Calculations on CdSe in No. 136 with DFT (PBEsol) yield a formation energy of -0.5 eV per atom. When CdSe (P63mc) is measured, the formation enthalpy is -0.7068 eV/atom.